First-principles data

LAK on r2SCAN geometries gives an In atom (bonded to 6 O; 3.91 Å from the defect) at an O vacancy (charge +2; the missing O was bonded to 2 In and 2 Zn; nearest metals In at 2.4 Å, In at 2.4 Å, Zn at 2.6 Å, Zn at 3.4 Å and Zn at 3.5 Å) in amorphous In-Ga-Zn oxide (In:Ga:Zn = 2:1:3) (remark: such values missed their lab check, which had only other elements; a learned potential made the glass) a nuclear quadrupole interaction constant C_Q(¹¹⁵In) of 163 MHz.
r2SCAN gives an In atom (bonded to 6 O; to 5 O without the defect; 3.59 Å from the defect) at an O vacancy (charge +2; the missing O was bonded to 1 In and 2 Ga; nearest metals Ga at 1.9 Å, Ga at 2.1 Å, In at 2.4 Å, In at 3.4 Å and In at 3.6 Å) in amorphous In-Ga oxide (In:Ga = 1:1) (remark: such values missed their lab check, which had only other elements; a learned potential made the glass) a nuclear quadrupole interaction constant C_Q(¹¹⁵In) of -264 MHz and an electric field gradient asymmetry parameter of 0.23.
HSE06 on r2SCAN geometries gives an In atom (bonded to 6 O; 3.60 Å from the defect) at an O vacancy (charge +2; the missing O was bonded to 2 In and 2 Zn; nearest metals In at 2.2 Å, Zn at 2.3 Å, Zn at 2.5 Å, In at 2.7 Å and Zn at 2.9 Å) in a-InZnO (In:Zn = 1:1) (remark: such values missed their lab check, which had only other elements; a learned potential made the glass; includes a lasting rearrangement of the glass) a nuclear quadrupole interaction constant C_Q(¹¹⁵In) of -198 MHz.
r2SCAN predicts that an In atom (neighbours O at 2.08, 2.11, 2.14 and 2.33 Å; H at 1.81 Å; nearest metal In at 3.28 Å; 1.81 Å from the defect) at an O vacancy holding two H (charge 0; as two H on metals; the missing O was bonded to 4 In; nearest metals In at 2.0 Å, In at 2.2 Å, In at 2.3 Å, In at 2.4 Å and In at 3.3 Å) in In2O3 with an amorphous structure (remark: such values missed their lab check, which had only other elements; a learned potential made the glass) has a nuclear quadrupole interaction constant C_Q(¹¹⁵In) of -267 MHz and an electric field gradient asymmetry parameter of 0.24.